Crystal & Symmetry & Case & Functional & Remark & Lattice thermal conductivity along the c axis at 300 K [W m-1 K-1] \\
\hline
ZnInGaO4 & R3m & Fe on Ga's site, ordered model, neutral, 5 unpaired electrons, 1e20 defects/cm³ & PBEsol (partly with r²SCAN force constants) + T-matrix and Boltzmann transport & the same calculation in r2SCAN missed its lab check; leaves out scattering by the defect's spin or reorientation; the real, disordered material conducts heat much less well & 16.7 \\